Task: estimate the RPBE result for substitutional S on Si sites at the WSi$_{2}$(110)/TiN(111) interface (tetragonal WSi$_{2}$, Ti-terminated TiN) (one solute atom per 0.71 nm², matched at 4:9 surface cells, rotated by 0.2°, TiN strained by 1.2% and 0.4%) (remark: the same calculation in r2SCAN missed its lab check; an idealized interface, with no sites tried inside the TiN; the conductor would break within itself first).
Answer: effect of solute on work of separation, per solute atom, Rice-Wang (positive = cohesion-enhancing, negative = embrittling), WSi$_{2}$-side fracture surface carrying the solute -1.48 eV

Task: estimate the r2SCAN result for B substituting for Si at the (103)[010] symmetric tilt grain boundary in C11b WSi2 (one solute atom per 1.00 nm²) (remark: not checked against measurements).
Answer: Rice-Wang ΔW$_{sep}$ per solute, most favorable free-surface site on either side of the fracture (< 0 embrittling) -0.30 eV, solute-induced change in work of separation, with the solute at its most stable site on either fracture surface -0.05 J/m2 and surface binding energy of the solute with respect to a substitutional site in bulk WSi$_{2}$, most stable site on either fracture surface, negative for binding -0.62 eV

Task: estimate the RPBE result for S at the coincidence interface of Rh(111) with bcc Ta(110) (one solute atom per 0.75 nm², matched at 6:5 surface cells, rotated by 19.5°, Ta strained by -0.4% and -2.4%) (remark: the same calculation in r2SCAN missed its lab check; an idealized interface, with no sites tried inside the Ta; the conductor would break within itself first).
Answer: solute-induced change in the work of separation per solute atom in the Rice-Wang model, solute on the Rh side after fracture (negative = embrittling) -2.42 eV

Q: What does RPBE give for zirconium impurity at the (10$\bar{1}$2)[1$\bar{2}$10] symmetric tilt boundary in hexagonal close-packed ruthenium (one solute atom per 0.69 nm²) (remark: only its sign in r2SCAN was checked against measurements)?
A: The Rice-Wang ΔW$_{sep}$ per solute, most favorable free-surface site on either side of the fracture (< 0 embrittling) is -0.39 eV.